Relaxed structures from a DFT study of a free-standing 1.24 nm thick (010) film of TiSi2 (Fddd); with a the shortest axis and c the longest, 18 atomic layers, both faces Si-terminated and cut 0.72 Å above the next Ti layer, with 4.9 N atoms/nm² adsorbed in an ordered layer on the top face

They can include metastable forms, forms that only their symmetry keeps from distorting, and reference structures, such as a clean host or a free molecule. Many lattices were held, and may come from another functional.

A film (1 N, 12 Si and 6 Ti atoms), relaxed in PBEsol:
19
Lattice="4.7813 0 0 2.3906 4.2622 0 0 0 26.7" pbc="T T F"
Si 4.975 3.978 7.697
Ti 3.465 2.061 8.274
Si 4.783 0.004 8.901
Si 5.857 2.166 9.423
Ti 2.29 0.032 10.306
Si 3.504 2.148 10.973
Si 4.699 0.026 11.59
Ti 5.884 2.165 12.256
Si 2.3 0.034 13.016
Si 3.489 2.164 13.651
Ti 4.694 0.041 14.388
Si 5.896 2.163 15.097
Si 2.318 0.026 15.655
Ti 3.486 2.148 16.366
Si 4.745 0.053 17.166
Si 5.851 2.227 17.686
Ti 2.417 0.178 18.501
Si 3.681 2.41 19.215
N 3.177 0.996 19.924

A film (1 N, 12 Si and 6 Ti atoms), relaxed in PBEsol:
19
Lattice="4.7813 0 0 2.3906 4.2622 0 0 0 26.7" pbc="T T F"
Si 4.941 3.973 7.726
Ti 3.468 2.033 8.303
Si 2.383 4.228 8.919
Si 5.863 2.124 9.442
Ti 4.68 4.247 10.339
Si 3.508 2.098 11.001
Si 7.086 4.232 11.604
Ti 5.889 2.104 12.271
Si 4.693 4.234 13.022
Si 3.504 2.105 13.669
Ti 7.087 4.238 14.416
Si 5.887 2.105 15.053
Si 2.294 0.002 15.678
Ti 3.509 2.129 16.426
Si 4.685 0.015 17.273
Si 5.913 2.226 17.589
Ti 2.264 0.044 18.433
N 0.685 0.874 18.909
Si 3.954 1.898 19.14

A film (1 N, 12 Si and 6 Ti atoms), relaxed in r2SCAN:
19
Lattice="4.7813 0 0 2.3906 4.2622 0 0 0 26.7" pbc="T T F"
Si 5.158 3.863 7.676
Ti 3.563 1.997 8.279
Si 2.48 4.205 8.947
Si 5.948 2.1 9.424
Ti 4.781 4.234 10.304
Si 3.613 2.082 11.016
Si 2.405 4.218 11.598
Ti 1.205 2.093 12.29
Si 4.801 4.23 13.06
Si 3.6 2.102 13.681
Ti 2.407 4.235 14.432
Si 1.201 2.112 15.171
Si 4.78 4.247 15.683
Ti 3.608 2.124 16.431
Si 7.14 4.228 17.204
Si 1.243 2.063 17.749
Ti 4.672 4.109 18.601
Si 3.295 1.909 19.372
N 3.84 3.321 20.012

A film (1 N, 12 Si and 6 Ti atoms), relaxed in PBEsol:
19
Lattice="4.7813 0 0 2.3906 4.2622 0 0 0 26.7" pbc="T T F"
Si 4.963 4.04 7.732
Ti 3.495 2.1 8.304
Si 0.023 0.034 8.922
Si 5.89 2.194 9.445
Ti 2.316 0.049 10.347
Si 3.531 2.166 11.001
Si 4.718 0.039 11.604
Ti 5.914 2.173 12.29
Si 2.327 0.037 13.031
Si 3.529 2.169 13.682
Ti 4.72 0.034 14.38
Si 5.919 2.167 15.07
Si 2.316 0.032 15.664
Ti 3.524 2.159 16.482
Si 7.027 4.246 17.105
Si 5.877 2.052 17.667
Ti 4.799 4.226 18.375
N 3.056 3.436 18.504
Si 3.765 1.968 19.185

A film (1 N, 12 Si and 6 Ti atoms), relaxed in r2SCAN:
19
Lattice="4.7813 0 0 2.3906 4.2622 0 0 0 26.7" pbc="T T F"
Si 5.013 3.978 7.678
Ti 3.485 2.075 8.264
Si 0.014 0.015 8.906
Si 5.875 2.176 9.402
Ti 2.308 0.033 10.31
Si 3.531 2.146 10.996
Si 4.714 0.02 11.568
Ti 5.907 2.157 12.28
Si 2.324 0.025 13.029
Si 3.522 2.16 13.668
Ti 4.717 0.03 14.378
Si 5.919 2.163 15.084
Si 2.317 0.03 15.664
Ti 3.52 2.153 16.504
Si 7.044 4.25 17.156
Si 5.852 2.087 17.665
Ti 2.426 0.017 18.411
N 3.064 3.499 18.575
Si 3.768 2.043 19.251
